With HSE06, we obtain for a neutral Se vacancy defect in orthorhombic Cu₂ZnSiSe₂Te₂ [Fmm2] (32-atom cell, from the pure elements) (remark: doubtful: it includes the strain energy of another functional's geometry) a defect formation energy of 3.06 eV.

Calculations on neutral Al on the Mo site (next to 4 Al, 2 Cu and 8 Mo) in tetragonal Mo₅CuAl₂ [P4̄m2] (32-atom cell, from the pure elements) with N12 (remark: doubtful: it includes the strain energy of another functional's geometry) yield a defect formation energy of -0.64 eV.

Calculations on neutral Sb on the Ni site in tetragonal CaNiSb₂ [P4/nmm] (32-atom cell, from the pure elements) with MACE-MPA-0 (machine-learned potential) yield a defect formation energy of 1.66 eV.

With r²SCAN+rVV10, we obtain for a neutral Zr vacancy defect (next to 6 S) in trigonal Zr₂Sn₃S₅Se₅ [P3m1] (45-atom cell, from the pure elements) a defect formation energy of 9.44 eV.

With rev-vdW-DF2, we obtain for neutral S on the Sn site (site 1 of 2) in monoclinic TiSn₂PtS₈ [P2/m] (24-atom cell, from the pure elements) (remark: doubtful: it includes the strain energy of another functional's geometry) a defect formation energy of 2.11 eV.

Calculations on a neutral In vacancy defect (site 4 of 5) in monoclinic In₅Al₃Sb₈ [Pm] (32-atom cell, from the pure elements) with r²SCAN+rVV10 (remark: doubtful) yield a defect formation energy of 2.66 eV.

With r²SCAN+SOC, we obtain for neutral interstitial Hf in tetragonal Hf₅MoSi₄ [P4/m] (30-atom cell, from the pure elements) (remark: doubtful: it includes the strain energy of another functional's geometry) a defect formation energy of 4.44 eV.

With HSE06, we obtain for neutral interstitial Zn in hexagonal Pt₂Zn₃Sn₂ [P6₃/mmc] (42-atom cell, from the pure elements) (remark: doubtful: it includes the strain energy of another functional's geometry) a defect formation energy of 1.16 eV.

Calculations on a neutral P vacancy (site 6 of 6) in In3AlNP3 [Cm] (48-atom cell, from the pure elements) with r²SCAN yield a defect formation energy of 2.18 eV.

With PET-OMAD-S (machine-learned potential), we obtain for neutral In on the P site in orthorhombic InGaPSb [I2₁2₁2₁] (32-atom cell, from the pure elements) a defect formation energy of 1.84 eV.

Calculations on a neutral Zn vacancy defect in rhombohedral Sc₄RhZnGa₂ [R3̄m] (32-atom cell, from the pure elements) with LDA (remark: doubtful: it includes the strain energy of another functional's geometry) yield a defect formation energy of 1.58 eV.

Calculations on a neutral Hg vacancy defect in trigonal HgZn₂STe₂ [P3m1] (24-atom cell, from the pure elements) with r²SCAN (remark: doubtful) yield a defect formation energy of 0.69 eV.

Calculations on neutral interstitial In in monoclinic InGa₃As₄ [Pm] (32-atom cell, from the pure elements) with PET-OMat-S (machine-learned potential) (remark: doubtful: a label or description may not fit the structure that was computed) yield a defect formation energy of 1.83 eV.

Calculations on a neutral Ba vacancy defect in tetragonal BaPt₂P₂ [I4/mmm] (25-atom cell, from the pure elements) with HSE06 (remark: doubtful: it includes the strain energy of another functional's geometry) yield a defect formation energy of 3.79 eV.

Calculations on neutral Ga on the Zr site (11-fold site) in orthorhombic Zr₅Ga₂Sb [Fmmm] (32-atom cell, from the pure elements) with PET-OMAD-S (machine-learned potential) yield a defect formation energy of 1.00 eV.

With r²SCAN+rVV10, we obtain for a neutral As vacancy defect (site 3 of 3) in rhombohedral In₂Al₅P₄As₃ [R3m] (42-atom cell, from the pure elements) (remark: doubtful: it includes the strain energy of another functional's geometry) a defect formation energy of 2.40 eV.

With LDA, we obtain for a neutral Sn vacancy defect (next to 3 Se) in monoclinic Sn₃Ge₅Se₅Te₃ [Pm] (32-atom cell, from the pure elements) (remark: doubtful: it includes the strain energy of another functional's geometry) a defect formation energy of 2.10 eV.

Calculations on a neutral Fe vacancy in Ba2FeNbO6 [P4/mmm] (40-atom cell, from the pure elements) with PBEsol (remark: not the ground state) yield a defect formation energy of 1.70 eV.

Calculations on a neutral Sn vacancy defect in monoclinic PdSnSe₃ [C2/m] (30-atom cell, from the pure elements) with r²SCAN (remark: doubtful: it includes the strain energy of another functional's geometry) yield a defect formation energy of 3.14 eV.

With r²SCAN, we obtain for a neutral Gd vacancy (site 1 of 2) in Gd3InO6 [Cmc21] (40-atom cell, from the pure elements) (remark: doubtful: it includes the strain energy of another functional's geometry) a defect formation energy of 14.52 eV.

With HSE06, we obtain for neutral O in an interstitial position in tetragonal TiW₂ [I4/mmm] (27-atom cell, W-rich) (remark: doubtful: it includes the strain energy of another functional's geometry) a defect formation energy of -2.33 eV.

With HSE06, we obtain for neutral Hg on the In site in orthorhombic RbHg₂InTe₄ [I222] (32-atom cell, from the pure elements) (remark: doubtful: it includes the strain energy of another functional's geometry) a defect formation energy of 1.76 eV.

Calculations on neutral interstitial Po in trigonal Pb₂Bi₂S₃Po₂ [P3̄m1] (36-atom cell, from the pure elements) with HSE06 (remark: doubtful: it includes the strain energy of another functional's geometry) yield a defect formation energy of 1.78 eV.

Calculations on a neutral Zn vacancy defect (site 4 of 6) in rhombohedral HgZn₆S₅Se₂ [R3m] (42-atom cell, from the pure elements) with PBEsol yield a defect formation energy of 3.80 eV.

With vdW-DF2, we obtain for a neutral Ca vacancy defect in PbFCl-type CaHCl (48-atom cell, from the pure elements) (remark: doubtful: it includes the strain energy of another functional's geometry) a defect formation energy of 8.16 eV.

Calculations on neutral interstitial Se in monoclinic Pt₂Se₃ [C2/m] (30-atom cell, Se-rich) with LDA (remark: doubtful: it includes the strain energy of another functional's geometry) yield a defect formation energy of 1.71 eV.

Calculations on neutral interstitial Ti in orthorhombic Ti₆Co₅ [Cmmm] (33-atom cell, Ti-rich) with PBEsol yield a defect formation energy of -0.19 eV.

With r²SCAN+rVV10, we obtain for a neutral Br vacancy defect (site 2 of 2) in rhombohedral Ga₂PbBr₆ [R3] (36-atom cell, from the pure elements) a defect formation energy of 2.98 eV.

Calculations on a neutral Mg-on-Pd antisite in Mg5Pd [P31m] (72-atom cell, Mg-rich) with MACE-MPA-0 (machine-learned potential) yield a defect formation energy of 0.18 eV.

With PET-OMat-S (machine-learned potential), we obtain for neutral interstitial Zr in tetragonal ZrRhAl₂ [P4/mmm] (32-atom cell, from the pure elements) a defect formation energy of 4.40 eV.

Calculations on a neutral Co-on-Sb antisite in CoNiInSb [Pmma] (32-atom cell, from the pure elements) with SevenNet-l3i5 (machine-learned potential) yield a defect formation energy of 2.29 eV.

With SG4, we obtain for a neutral Cu vacancy defect (site 4 of 4) in monoclinic Cu₈In₃Sn [Cm] (36-atom cell, from the pure elements) (remark: doubtful: it includes the strain energy of another functional's geometry) a defect formation energy of 0.99 eV.